Simulation summary

r2SCAN meta-GGA gives the point defect Pb_V (site 1 of 2) in Cs2F6NaV in R-3m (sublattice concentration 1/4) (remark: doubtful: the run may have ended in a false, metastable or unconverged electronic or spin state) a theoretical widest gap near the Fermi level of 1.743 eV and a theoretical gap between filled and empty levels of 0.000 eV.

HSE06 hybrid DFT gives the neutral point defect V_Sc in MnO8Sc2Te in Cmmm (24-atom supercell) (remark: doubtful) a theoretical widest gap near the Fermi level of 0.564 eV.

DD-r2SCANH predicts that the neutral point defect V_As (site 1 of 2) in ordered AlAs0.8Sb0.2 in Imm2 (30-atom supercell) has a theoretical widest gap near the Fermi level of 0.356 eV and a theoretical gap between filled and empty levels of 0.000 eV.

r2SCAN meta-GGA gives the point defect Cl_F in F6GaK2Tl in R-3 (sublattice concentration 1/18) a theoretical widest gap near the Fermi level of 5.149 eV and a theoretical gap between filled and empty levels of 5.149 eV.